Simulation summary

We ran r²SCAN+rVV10 on ClF$_{3}$ on a-Al$_{2}$O$_{3}$ with 7.2 F per nm² (adsorbed as the whole molecule, 0.90 per square nanometre) (remark: partly dissociated, with a bond stretched by over 18%; one small patch, and a learned potential made the glass; the surface is metastable, as it has a lower form; a bond of the surface opens) and found that its Bader charge on the adsorbate (net, positive for electron loss) is -0.10 e and its shift in the local vacuum level above the surface upon adsorption is -0.43 eV.
We ran HSE06 hybrid DFT on interstitial H near the a-Al$_{2}$O$_{3}$/a-InGaZn$_{4}$O$_{7}$ interface (amorphous Al$_{2}$O$_{3}$ layer, 1.5 Å away from interface 2, bonded to 1 oxygen when the charge is +1 and to 2 aluminum when it is -1, Fermi level at the top of the valence band of amorphous InGaZn$_{4}$O$_{7}$, with respect to H$_{2}$ molecules) (remark: one site in one model; its depth differs with its charge; not checked against measurements) and found that its formation energy (q = +1) is -3.01 eV.
When an O atom (bonded to C, and to Ga of the surface) of intact adsorbed acetic acid on amorphous InGaZnO$_{4}$ with a surface OH density of 6.9 nm⁻² (θ = 0.86 nm⁻²) is calculated with HSE06 ΔSCF on r²SCAN+rVV10 geometries (remark: its lab check passed, but had no case like this; one small patch, and a learned potential made the glass; the surface is metastable, as it has a lower form), the O 1s core-level binding energy (CLBE, from the surface's pre-adsorption vacuum level, aligned to one measured peak) is 537.25 eV and the O 1s binding energy shift relative to the substrate peak is 2.71 eV.
When Si on Nb's site at the 1/2⟨111⟩ edge dislocation in Nb (Im-3m) (Burgers vector 1/2⟨111⟩, line along ⟨112⟩, glide plane (110), one defect per 8.0 Å of line) is calculated with DFT (PBEsol), the shortest interatomic distance to Si at the core is 2.55 Å, the Loewdin partial charge of the silicon atom at the dislocation core is -0.32 e, the core-centre distance of the minimum-energy site is 2.1 Å and the Voronoi excess volume of its most favourable core site before segregation is -3.1 %.
We ran HSE06 hybrid DFT on B-substituted wurtzite AlN (8.33% of all cation sites) with neighboring c-plane cation layers filled one by one (single-domain configuration, supercell of Al$_{44}$B$_{4}$N$_{48}$, σ$_{ij}$ = 0 for all components) (remark: not checked against measurements) and found that its elastic stiffness C$_{11}$ is 405 GPa, its elastic stiffness C$_{12}$ is 139 GPa, its elastic stiffness C$_{13}$ is 115 GPa, its elastic stiffness C$_{33}$ is 394 GPa and its elastic stiffness C$_{44}$ is 126 GPa.
When gaseous C6F5 (name: pentafluorophenyl radical) is calculated with binary-encounter-Bethe (BEB) theory on Hartree-Fock orbitals with an ωB97M-V threshold (remark: not checked against measurements; its ionization threshold is unsure), the position of the maximum in the electron ionisation cross-section is 107 eV.
We ran HISS on a C vacancy near the interface of SiO2 on 4H-SiC(11-20) (0.8 Å into the 4H-SiC from interface 2, at a site bonded to 1 O + 3 Si) (remark: one site in one model; not converged with the cell's size; a charge may be bound only by the small cell; an unsure charge correction; the same calculation in HSE06 missed its lab check) and found that its defect effective U parameter centered on charge state -3 is 2.50 eV.
We ran rev-vdW-DF2 on an antiparallel bilayer of CdI2-type PbCl2 on InSe in AbbA BaC stacking (sites lettered from the bottom, anions in capitals, strained to a common lattice) (remark: not checked against measurements) and found that its dipole potential step (upper vacuum relative to lower vacuum) is 39.7 mV, its wavenumber of the rigid-layer shear mode is 13.0 1/cm and its ω$_{LBM}$ (rigid layers) is 24.0 1/cm.